Task: estimate the DFT (r2SCAN) result for a neutral iron vacancy defect in cubic Fe3Pt (space group No. 223) (supercell size: 32 atoms).
Answer: density of states within about 0.4 eV of the Fermi level 0.511 states/eV per atom, spin polarisation near the Fermi level -48.73 %, net spin moment of the cell 71.57 μB and largest spin moment on one atom 3.231 μB

Task: estimate the hybrid DFT (HSE06) result for a hafnium atom occupying a vanadium lattice site (next to 4 Ti and 4 V) in cubic TiV2Ir (space group No. 216) (substitution level 1/16).
Answer: density of states within about 0.4 eV of the Fermi level 0.650 states/eV per atom

Task: estimate the DFT (PBEsol) result for UWN4 (space group P4/mmm).
Answer: density of states within about 0.4 eV of the Fermi level 0.418 states/eV per atom and energy of mixing from UN2 and WN2 in the Fm-3m structure 75.52 meV/atom

Task: estimate the hybrid DFT (HSE06) result for a mercury atom occupying a zinc lattice site in hexagonal Hf4ZnGaN2 (space group No. 187) (substitution level 1/4).
Answer: density of states within about 0.4 eV of the Fermi level 0.248 states/eV per atom

Task: estimate the DFT (r2SCAN) result for an indium atom occupying a silicon lattice site (next to 4 Hf and 4 Si) in monoclinic HfSi2 (hafnium disilicide) (space group No. 15) (substitution level 1/20).
Answer: density of states within about 0.4 eV of the Fermi level 0.208 states/eV per atom

Q: What does DFT (PBEsol) give for tetragonal BaAuIn2Ge (space group No. 107)?
A: The density of states within about 0.4 eV of the Fermi level is 0.364 states/eV per atom.

Q: What does DFT (PBEsol) give for a neutral titanium vacancy defect in rhombohedral TiW2Mo4Al (space group No. 166) (supercell size: 32 atoms)?
A: The density of states within about 0.4 eV of the Fermi level is 0.860 states/eV per atom.

Q: What does r2SCAN+rVV10 give for hexagonal Mg3Ir2RhSn3 (space group No. 189)?
A: The density of states within about 0.4 eV of the Fermi level is 0.407 states/eV per atom.

Q: What does rMS-RPBEl give for a tin atom occupying an antimony lattice site in hexagonal Au2Sb (space group No. 194) (substitution level 1/8)?
A: The density of states within about 0.4 eV of the Fermi level is 0.369 states/eV per atom.

Q: What does r2SCAN+SOC give for a neutral P vacancy in CaPt7Sb2P2 (space group I4/mmm) (24-atom cell) (remark: doubtful: the average over energy may be far from the value at the Fermi level itself, and can even change the other way)?
A: The density of states within about 0.4 eV of the Fermi level is 0.358 states/eV per atom.

Q: What does DFT (PBEsol) give for a silver atom occupying a platinum lattice site in trigonal Sc3Ru2Pt (space group No. 164) (substitution level 1/6)?
A: The density of states within about 0.4 eV of the Fermi level is 0.403 states/eV per atom.

Q: What does DFT (LDA) give for neutral aluminum on the scandium site (site 1 of 4) in tetragonal Sc9ZrAl2 (space group No. 123) (supercell size: 24 atoms)?
A: The density of states within about 0.4 eV of the Fermi level is 1.300 states/eV per atom.

Task: estimate the TASK result for trigonal PtTe2 (platinum ditelluride) (space group No. 164).
Answer: density of states within about 0.4 eV of the Fermi level 0.338 states/eV per atom

Task: estimate the optB86b-vdW result for rhombohedral Ta5Ga2C3 (space group No. 166).
Answer: density of states within about 0.4 eV of the Fermi level 0.284 states/eV per atom

Q: What does DFT (LDA) give for a chromium atom occupying a zirconium lattice site in B1 zirconium mononitride (12.5% Cr doping)?
A: The density of states within about 0.4 eV of the Fermi level is 0.408 states/eV per atom, the spin polarisation near the Fermi level is -0.38 %, the net spin moment of the cell is 1.239 μB and the largest spin moment on one atom is 1.514 μB.

Q: What does DFT (PBEsol) give for Ge3SiC2 (space group P1)?
A: The density of states within about 0.4 eV of the Fermi level is 0.114 states/eV per atom.